According to r2SCAN with spin-orbit coupling, K2TiWO6 in R3m has a r2SCAN spin splitting at the valence band maximum of 0.000 meV, a Rashba spin-orbit coupling strength at the top of the valence band in r2SCAN of 0.02 eV Å, a conduction-band-edge spin splitting calculated with r²SCAN of 54 meV, an α_R (CBM, r2SCAN) of 0.14 eV Å and a r2SCAN VBM valley splitting of 0.000 meV.
According to r2SCAN with spin-orbit coupling, BaPoO3 in P4/mbm has a r2SCAN spin splitting at the valence band maximum of 0.000 meV, a Rashba spin-orbit coupling strength at the top of the valence band in r2SCAN of 0.00 eV Å, a conduction-band-edge spin splitting calculated with r²SCAN of 0.000 meV, an α_R (CBM, r2SCAN) of 0.00 eV Å and a r2SCAN VBM valley splitting of 0.000 meV.
According to r2SCAN with spin-orbit coupling, ordered TlI0.5Br0.5 in Pmma has a r2SCAN spin splitting at the valence band maximum of 0.000 meV, a Rashba spin-orbit coupling strength at the top of the valence band in r2SCAN of 0.00 eV Å, a conduction-band-edge spin splitting calculated with r²SCAN of 0.000 meV, an α_R (CBM, r2SCAN) of 0.00 eV Å and a r2SCAN VBM valley splitting of 0.000 meV.
According to r2SCAN with spin-orbit coupling, AgMgInI6 in R3 has a r2SCAN spin splitting at the valence band maximum of 6 meV, a Rashba spin-orbit coupling strength at the top of the valence band in r2SCAN of 0.04 eV Å, a conduction-band-edge spin splitting calculated with r²SCAN of 34 meV and a r2SCAN VBM valley splitting of 0.000 meV.
At the r2SCAN with spin-orbit coupling level, demicheleite-(I) (bismuth thioiodide) shows a r2SCAN spin splitting at the valence band maximum of 0.000 meV, a Rashba spin-orbit coupling strength at the top of the valence band in r2SCAN of 0.00 eV Å, a conduction-band-edge spin splitting calculated with r²SCAN of 0.000 meV, an α_R (CBM, r2SCAN) of 0.00 eV Å and a r2SCAN VBM valley splitting of 0.000 meV.
According to r2SCAN with spin-orbit coupling, RbHf2AsS3 in Pm has a r2SCAN spin splitting at the valence band maximum of 20 meV, a Rashba spin-orbit coupling strength at the top of the valence band in r2SCAN of 0.78 eV Å, a r2SCAN share of the spin texture along one axis near the VBM of 98 %, a conduction-band-edge spin splitting calculated with r²SCAN of 6 meV and an α_R (CBM, r2SCAN) of 0.38 eV Å.